compound; symmetry; theory; result; lab value
YMgRh2Si2; P-3m1, trigonal; r²SCAN; "shear modulus 66.6 GPa; Young's modulus of elasticity 169 GPa; Poisson's ratio (μ) 0.27; density ρ 6.18 g/cm^3; bulk modulus under hydrostatic loading 121 GPa; universal anisotropy factor AU 0.66"; -
Rb2CaMgSb2; P-4m2; r2SCAN+rVV10; "NN Ca–Sb separation 3.05 Å; NN Mg–Sb separation 3.05 Å; NN Rb–Sb separation 3.77 Å"; -
Rb2CdSnTe4; I-42m, tetragonal; r2SCAN with spin–orbit coupling; "spin-splitting energy ΔE (VB) 0.00 meV; spin-splitting energy ΔE (CB) 0.00 meV; conduction band spin splitting parameter αc 0.11 eV Å"; -
MgZrPt2Zn2; P-3m1, trigonal; r²SCAN; "mean Bader atomic volume of magnesium 5.6 Å³; mean Bader atomic volume of zirconium 14.0 Å³; mean Bader atomic volume of platinum 26.0 Å³; mean Bader atomic volume of zinc 14.1 Å³"; -
LiCo2O4; C2/c, monoclinic; r2SCAN+U; "second-order elastic constant C11 236 GPa; second-order elastic constant C12 121 GPa; second-order elastic constant C13 123 GPa; second-order elastic constant C22 236 GPa; second-order elastic constant C23 123 GPa; second-order elastic constant C33 255 GPa"; -
β-ZrI2; -; HSE; "computed direct gap Eg^dir 0.75 eV; computed band gap with SOC 0.65 eV; computed min. direct gap (incl. SOC) 0.73 eV"; band gap = 0.1 eV (β (WTe2 type), approximate, electrical)
Rb2AgGdF6; Fm-3m, cubic; r²SCAN; electron effective mass m* 0.53 m0; -
C6H14CuN2O6; P2_1, monoclinic; r2SCAN+rVV10; second-order elastic constant C46 -0.4 GPa; -